Computed values

formula & case & theory & remark & result \\
\hline
the gas-phase reaction HfBr4 + H2S → HfBr3(SH) + HBr & - & PBE0-D3(BJ) & not checked against measurements; the saddle lies below the separated products; the barrier from the reactants' complex may be much higher & single-step enthalpy barrier at 298 K from separated reactants 54.7 kJ mol⁻¹; single-step activation entropy from isolated reactants at T = 298 K, p = 1 bar -131 J/(mol K) \\
gas-phase ligand-exchange reaction TaF₅ + SiH₂Cl₂ → TaClF₄ + SiH₂ClF & - & ωB97M-V//ωB97X-D3(BJ) & not checked against measurements & activation enthalpy ΔH‡ at 298 K for the singlet pathway from isolated reactants 27.8 kJ mol⁻¹ \\
gas-phase reaction MoOF3 + H2 → Mo(O)HF2 + HF & - & PBE0-D3(BJ) & not checked against measurements & single-step enthalpy barrier at 298 K from separated reactants 82.2 kJ mol⁻¹; single-step activation entropy from isolated reactants at T = 298 K, p = 1 bar -128 J/(mol K) \\
gas-phase reaction SbH2(NEt2) → SbH + HNEt2 & - & PBE0-D3(BJ) & not checked against measurements; the products need a change of spin & ΔH‡ (298 K), one step 153.3 kJ mol⁻¹; one-step entropy change on activation at 298 K and 1 bar -2 J/(mol K) \\
the gas-phase reaction Ti(OtBu)4 + HF → TiF(OtBu)3 + tBuOH & - & PBE0-D3(BJ) & not checked against measurements; the reactants first form a complex; the barrier from the reactants' complex may be much higher & single-step enthalpy barrier at 298 K from separated reactants -23.6 kJ mol⁻¹; single-step activation entropy from isolated reactants at T = 298 K, p = 1 bar -164 J/(mol K) \\
gas-phase reaction GeMe3(nBu) → GeHMe3 + C4H8 & C4H8: 1-butene & ωB97M-V//PBE0-D3(BJ) & not checked against measurements & ΔH‡ (298 K), one step 376.2 kJ mol⁻¹; one-step activation free energy at 298 K and 1 bar 376 kJ mol⁻¹; one-step activation free energy at 500 K and 1 bar 375 kJ mol⁻¹; one-step activation free energy at 700 K and 1 bar 373 kJ mol⁻¹ \\
gas-phase oxidative addition Ru(acac)2(CO) + NH3 → RuH(acac)2(NH2)(CO) & acac: acetylacetonate & PW6B95-D3(BJ)//ωB97X-D3(BJ) & the same calculation in ωB97M-V missed its lab check on activation energies & activation enthalpy ΔH‡ at 298 K for the singlet pathway from isolated reactants 206.6 kJ mol⁻¹ \\
gas-phase formation of RhCl₂I and HCl from RhCl₃ and HI by protonolysis & - & r²SCAN-D4//ωB97X-D3(BJ) & the same calculation in ωB97M-V missed its lab check on activation energies; a ground state's spin is unsure & activation enthalpy ΔH‡ at 298 K for the singlet pathway from isolated reactants -51.8 kJ mol⁻¹ \\
the gas-phase reaction PH2(tBu) + H2O → PH(tBu)(OH) + H2 & - & ωB97M(2)//PBE0-D3(BJ) & not checked against measurements; the barrier from the reactants' complex may be much higher & single-step enthalpy barrier at 298 K from separated reactants 261.6 kJ mol⁻¹ \\
the gas-phase reaction Ta(tBu)Cl4 → TaHCl4 + Me2C=CH2 & - & r²SCAN-D4//PBE0-D3(BJ) & not checked against measurements; the saddle lies below the separated products & ΔH‡ (298 K), one step 85.7 kJ mol⁻¹ \\
gas-phase reaction cyclo[C(CH2CH3)(SiH3)CHCHCHCH] → cyclo[C(CHCH3)CHCHCHCH] + SiH4 & - & rev-vdW-DF2//PBE0-D3(BJ) & the same calculation in ωB97M-V missed its lab check on main-group barriers & enthalpy of activation at 298 K for a single step 252.7 kJ mol⁻¹ \\
gas-phase formation of SiHCl₃ and H₂ from SiH₂Cl₂ and HCl by protonolysis & - & PBE0-D3(BJ)//ωB97X-D3(BJ) & the same calculation in ωB97M-V missed its lab check on activation energies & activation enthalpy ΔH‡ at 298 K for the singlet pathway from isolated reactants 134.7 kJ mol⁻¹ \\
the gas-phase reaction Ti(OEt)4 + NH3 → Ti(NH2)(OEt)3 + EtOH & - & ωB97M-V//PBE0-D3(BJ) & not checked against measurements; the saddle lies below the separated products; the barrier from the reactants' complex may be much higher & single-step enthalpy barrier at 298 K from separated reactants 52.7 kJ mol⁻¹; single-step activation free energy from separated reactants at 298 K and 1 bar 102 kJ mol⁻¹; single-step activation free energy from separated reactants at 500 K and 1 bar 134 kJ mol⁻¹; single-step activation free energy from separated reactants at 700 K and 1 bar 164 kJ mol⁻¹ \\
gas-phase reaction MoHF4 → MoF3 + HF & - & ωB97M-V//PBE0-D3(BJ) & not checked against measurements; the products need a change of spin & ΔH‡ (298 K), one step 148.4 kJ mol⁻¹; one-step activation free energy at 298 K and 1 bar 146 kJ mol⁻¹; one-step activation free energy at 500 K and 1 bar 144 kJ mol⁻¹; one-step activation free energy at 700 K and 1 bar 143 kJ mol⁻¹ \\
gas-phase silylation Pt(CH3)3Cp + SiH4 → Pt(SiH3)(CH3)3 + CpH & - & ωB97M-V//ωB97X-D3(BJ) & not checked against measurements & activation enthalpy ΔH‡ at 298 K for the singlet pathway from isolated reactants 139.9 kJ mol⁻¹ \\
gas-phase reaction SiH2Cl2 → SiHCl + HCl & - & ωB97M(2)//PBE0-D3(BJ) & not checked against measurements & ΔH‡ (298 K), one step 303.0 kJ mol⁻¹ \\